The band of the bend of OH bonded to Si (mixed with the Si-O stretch of OH bonded to Si; motion of the slab's own bonds; 2 modes per cell) at the reacting site before the step Ru(chd)(CO)3 → Ru(chd)(CO)2* + CO (chd = 1,3-cyclohexadiene) on α-cristobalite SiO2(101) with 4.9 single silanols per nm² (1.6 nm² cell) was studied in GGA-PBEsol (remark: not checked against measurements), where its infrared band strength per cell for out-of-plane polarisation equals 25 km/mol.